Calculated properties

We ran r2SCAN+rVV10 on the (101) surface of Cu2InAlTe4 (I-4) (ending in Te over In and, on the other side, ending in Cu over Te) and found that its mean E_surf is 0.53 J/m² and its average isotropic surface stress (positive = tensile) is 0.2 N/m.
We ran r2SCAN+U on the TbFe₃(BO₃)₄(112̄3) surface (#155) (terminated by O (out of BO), with half a plane of B, Tb, O (out of 3 O), O, O, half a plane of Fe, BO, 2 O, half a plane of O and Fe beneath and, on the other side, terminated by half a plane of O, with half a plane of Fe, B, 2 O, 2 O (out of 3 O), half a plane of B, Fe, 2 O, 2 O, B (out of BO) and 2 Fe beneath) and found that its mean E_surf is 1.02 J/m², its energy of occupied surface states above the valence band maximum is 0.68 eV, its bulk CBM minus lowest unoccupied surface-state energy is 0.45 eV and its average isotropic surface stress (positive = tensile) is 1.1 N/m.
We ran DFT (r2SCAN) on the (10-11) surface of ZrAuGa (P-6m2) (ending in Ga over Zr and, on the other side, ending in Au over Zr) and found that its mean E_surf is 1.78 J/m² and its average isotropic surface stress (positive = tensile) is 0.9 N/m.
We ran DFT (r2SCAN) on the (100) surface of Pd5GaP (P4/mmm) (ending in Pd3P over Pd2Ga and, on the other side, ending in Pd2Ga over Pd3P) and found that its mean E_surf is 1.47 J/m² and its average isotropic surface stress (positive = tensile) is 1.6 N/m.
When the AgIn₂AsSe₂(101) surface (#119) (As-terminated, with In beneath and, on the other side, Ag-terminated, with Se beneath) is calculated with r2SCAN+rVV10, the mean E_surf is 0.62 J/m² and the average isotropic surface stress (positive = tensile) is 0.4 N/m.
We ran DFT (r2SCAN) on the kesterite Cu₂ZnSnSe₄(001) surface (#82) (terminated by 2 Se, with CuZn beneath and, on the other side, CuSn-terminated, with 2 Se beneath) and found that its mean E_surf is 0.80 J/m² and its average isotropic surface stress (positive = tensile) is 0.9 N/m.
We ran DFT (r2SCAN) on the Ta₃Cr₃C(111) surface (#227) (terminated by 3 Cr, with 3 Ta beneath and, on the other side, terminated by 3 Ta, with CrC₃ beneath) and found that its mean E_surf is 3.06 J/m² and its average isotropic surface stress (positive = tensile) is 3.0 N/m.
When the NiGa₅(110) surface (#140) (terminated by 2 Ga, with Ga beneath and, on the other side, Ga-terminated, with NiGa beneath) is calculated with DFT (r2SCAN), the mean E_surf is 0.74 J/m² and the average isotropic surface stress (positive = tensile) is 2.0 N/m.
We ran DFT (r2SCAN) on the Sc₂Mn₂GeSiC(001) surface (#8) (Ge-terminated, with Sc beneath and, on the other side, Si-terminated, with Sc beneath) and found that its mean E_surf is 1.24 J/m² and its average isotropic surface stress (positive = tensile) is 2.4 N/m.
When the AuBe₁₂(110) surface (#139) (terminated by 2 Be, with 2 Be and 2 Be beneath and, on the other side, terminated by 2 Be, with 2 Be and AuBe₂ beneath) is calculated with DFT (r2SCAN), the mean E_surf is 1.56 J/m² and the average isotropic surface stress (positive = tensile) is 3.4 N/m.
We ran r2SCAN+U on the (101) surface of Ti2VO6 (P42/mnm) (ending in O over V and, on the other side, ending in O over Ti, O, O and Ti) and found that its mean E_surf is 1.12 J/m², its energy of occupied surface states above the valence band maximum is 0.31 eV and its average isotropic surface stress (positive = tensile) is -1.7 N/m.
We ran DFT (r2SCAN) on the SrAu₃In₃(010) surface (#59) (SrAuIn-terminated, with In beneath and, on the other side, In-terminated, with Au beneath) and found that its mean E_surf is 0.85 J/m² and its average isotropic surface stress (positive = tensile) is 0.5 N/m.
We ran DFT (r2SCAN) on the Ca₃BiO₆(112̄0) surface (#148) (O-terminated, with 2 Ca beneath and, on the other side, O-terminated, with Ca beneath) and found that its mean E_surf is 0.81 J/m² and its average isotropic surface stress (positive = tensile) is -0.1 N/m.
When the Y₅Pt₃(101̄0) surface (#193) (YPt-terminated, with Y beneath and, on the other side, Y-terminated, with Y and Pt beneath) is calculated with DFT (r2SCAN), the mean E_surf is 1.18 J/m² and the average isotropic surface stress (positive = tensile) is 0.8 N/m.
When the TaNiP₈(101̄1) surface (#163) (terminated by half a plane of P, with P beneath and, on the other side, terminated by half a plane of P, with 3 P beneath) is calculated with DFT (r2SCAN), the mean E_surf is 1.27 J/m² and the average isotropic surface stress (positive = tensile) is 1.2 N/m.
When the VSe₅(021) surface (#63) (terminated by 2 Se, with Se beneath and, on the other side, Se-terminated, with Se and Se beneath) is calculated with r2SCAN+rVV10, the mean E_surf is 0.29 J/m² and the average isotropic surface stress (positive = tensile) is 0.5 N/m.
When the VMo₂S₄(001) surface (#12) (S-terminated, with V beneath and, on the other side, Mo-terminated, with S beneath) is calculated with DFT (r2SCAN), the mean E_surf is 1.35 J/m² and the average isotropic surface stress (positive = tensile) is 0.1 N/m.
When the (010) surface of Zn5Te4S (Imm2) (ending in Te over Zn and Zn and, on the other side, ending in Te over Zn and ZnS) is calculated with r2SCAN+rVV10, the mean E_surf is 0.43 J/m² and the average isotropic surface stress (positive = tensile) is 0.5 N/m.
When the (100) surface of LiCa2Si3 (Pnnm) (ending in Ca over Si and, on the other side, ending in Li over Si) is calculated with DFT (r2SCAN), the mean E_surf is 1.10 J/m² and the average isotropic surface stress (positive = tensile) is 1.0 N/m.
When the Zr₃Al₃C₅(101̄1) surface (#194) (C-terminated, with Zr beneath and, on the other side, ZrAlC-terminated, with AlC beneath) is calculated with DFT (r2SCAN), the mean E_surf is 3.18 J/m² and the average isotropic surface stress (positive = tensile) is -1.1 N/m.
We ran DFT (r2SCAN) on the TmNi₂Al₃(0001) surface (#191) (Tm₂Al₆-terminated, with TmNi₆Al₃ beneath and, on the other side, TmNi₆Al₃-terminated, with Tm₂Al₆ beneath) and found that its mean E_surf is 1.83 J/m² and its average isotropic surface stress (positive = tensile) is 2.1 N/m.
When the (10-11) surface of YIr3B2 (P6/mmm) (ending in Ir over B and, on the other side, ending in B over YIr2) is calculated with DFT (r2SCAN), the mean E_surf is 1.96 J/m² and the average isotropic surface stress (positive = tensile) is 0.2 N/m.
When the BaScO₃(211) surface (#221) (terminated by 2 O, with BaScO beneath and, on the other side, BaScO-terminated, with 2 O beneath) is calculated with DFT (r2SCAN), the mean E_surf is 0.80 J/m² and the average isotropic surface stress (positive = tensile) is -0.3 N/m.
We ran DFT (r2SCAN) on the ZrWMo(011) surface (#74) (Zr-terminated, with W beneath and, on the other side, WMo₂-terminated, with Zr beneath) and found that its mean E_surf is 3.04 J/m² and its average isotropic surface stress (positive = tensile) is 2.3 N/m.
When the Mg₂In₃Sn₃(001) surface (#47) (InSn-terminated, with MgIn beneath and, on the other side, MgIn-terminated, with 2 Sn beneath) is calculated with DFT (r2SCAN), the mean E_surf is 0.53 J/m² and the average isotropic surface stress (positive = tensile) is 1.4 N/m.
We ran DFT (r2SCAN) on the Dy₂CuGe₆(011) surface (#38) (terminated by half a plane of Ge, with Ge and Ge beneath and, on the other side, terminated by half a plane of Ge, with Dy, Ge and Ge beneath) and found that its mean E_surf is 0.94 J/m² and its average isotropic surface stress (positive = tensile) is 1.0 N/m.
When the Mg(NO₃)₃(100) surface (#9) (O-terminated, with O and N beneath and, on the other side, O-terminated, with N beneath) is calculated with DFT (r2SCAN), the mean E_surf is 0.056 J/m² and the average isotropic surface stress (positive = tensile) is 0.2 N/m.
We ran r2SCAN+rVV10 on the Bi₃GeS₆(010) surface (#36) (terminated by Bi (out of 3 Bi), with 2 S beneath and, on the other side, S-terminated, with 2 Bi (out of 3 Bi) and Ge beneath) and found that its mean E_surf is 0.39 J/m² and its average isotropic surface stress (positive = tensile) is 0.3 N/m.
When the Zr₂Sb(110) surface (#139) (Zr-terminated, with ZrSb beneath and, on the other side, ZrSb-terminated, with Zr beneath) is calculated with DFT (r2SCAN), the mean E_surf is 1.39 J/m² and the average isotropic surface stress (positive = tensile) is 2.3 N/m.
When the SmIr₃B₂(101̄0) surface (#191) (SmIr-terminated, with B beneath and, on the other side, B-terminated, with 2 Ir beneath) is calculated with DFT (r2SCAN), the mean E_surf is 2.33 J/m² and the average isotropic surface stress (positive = tensile) is 1.6 N/m.
When the (10-10) surface of Y8CuAl3 (P63mc) (ending in 2 Y over Y and, on the other side, ending in Y over Y2Al2) is calculated with DFT (r2SCAN), the mean E_surf is 1.27 J/m² and the average isotropic surface stress (positive = tensile) is 0.8 N/m.
We ran DFT (r2SCAN) on the Ni₂ZrSb(0001) surface (#194) (terminated by half a plane of Ni, with Sb beneath and, on the other side, terminated by half a plane of Ni, with Zr beneath) and found that its mean E_surf is 1.93 J/m² and its average isotropic surface stress (positive = tensile) is 1.3 N/m.